{"compound": "Nb2Ru5", "space_group": "R-3m", "method": "PET-OMAD-S (machine-learned potential)", "incompressibility [GPa]": 260}
{"compound": "trigonal Rb2NaTa3O9", "space_group": "No. 164", "method": "PBEsol", "incompressibility [GPa]": 203}
{"compound": "rhombohedral Ba2AgAl", "space_group": "No. 160", "method": "r2SCAN", "incompressibility [GPa]": 13}
{"compound": "tetragonal MgZrZn", "space_group": "No. 129", "method": "BEEF-vdW", "incompressibility [GPa]": 66}
{"compound": "hexagonal Ti2Sn", "space_group": "No. 194", "method": "WC", "incompressibility [GPa]": 126}
{"compound": "Cd6S2SeTe3", "space_group": "P3m1", "method": "SevenNet-l3i5 (machine-learned potential)", "incompressibility [GPa]": 39}
{"compound": "trigonal Co3AgAl4", "space_group": "No. 156", "method": "rVV10", "incompressibility [GPa]": 116}
{"compound": "orthorhombic Sc4MnRu", "space_group": "No. 59", "method": "PET-OMat-S (machine-learned potential)", "incompressibility [GPa]": 67}
{"compound": "Pd4Co4Si3Ge", "space_group": "I4mm", "method": "PET-OMat-S (machine-learned potential)", "incompressibility [GPa]": 172}
{"compound": "monoclinic CaP4", "space_group": "No. 14", "method": "PET-OMAD-S+D3(BJ) (machine-learned potential)", "incompressibility [GPa]": 53}
{"compound": "tetragonal K4Cd4As2BiSb", "space_group": "No. 107", "method": "PET-MAD-S 1.6 (machine-learned potential)", "incompressibility [GPa]": 25}
{"compound": "tetragonal Cu2Al", "space_group": "No. 139", "method": "HSE06", "incompressibility [GPa]": 127}
{"compound": "trigonal GaB2NSb2", "space_group": "No. 156", "method": "PBEsol", "incompressibility [GPa]": 103}
{"compound": "trigonal In4NAs3", "space_group": "No. 156", "method": "PET-OMat-S (machine-learned potential)", "incompressibility [GPa]": 55}
{"compound": "tetragonal SrPdSe", "space_group": "No. 109", "method": "PET-OMat-S (machine-learned potential)", "incompressibility [GPa]": 59}
{"compound": "monoclinic Co2Al3Ni3", "space_group": "No. 6", "method": "PET-OMat-S (machine-learned potential)", "incompressibility [GPa]": 160}
{"compound": "hexagonal InP", "space_group": "No. 194", "method": "r2SCAN", "incompressibility [GPa]": 83, "measured": "InP (zincblende, F-43m): bulk modulus = 71.1 GPa (300 K, derived from measured elastic constants, ultrasonic wave velocity)"}
{"compound": "tetragonal TiAg", "space_group": "No. 123", "method": "PBEsol", "incompressibility [GPa]": 128}
{"compound": "tetragonal MnFe4Co15", "space_group": "No. 123", "method": "PET-OMat-S (machine-learned potential)", "incompressibility [GPa]": 143}
{"compound": "orthorhombic Ga2AlN2P", "space_group": "No. 44", "method": "GAM", "incompressibility [GPa]": 118}
{"compound": "monoclinic AuIn4P2", "space_group": "No. 12", "method": "SevenNet-0 (machine-learned potential)", "incompressibility [GPa]": 50}
{"compound": "triclinic HgGe2O5", "space_group": "No. 2", "method": "MACE-MPA-0+D3(BJ) (machine-learned potential)", "incompressibility [GPa]": 112}
{"compound": "NbFe3", "space_group": "Pm-3m", "system": "on the lattice of VFe3", "method": "MACE-MPA-0 (machine-learned potential)", "incompressibility [GPa]": 295}
{"compound": "rhombohedral Ag3NbSeTe3", "space_group": "No. 160", "method": "MACE-MPA-0+D3(BJ) (machine-learned potential)", "incompressibility [GPa]": 26}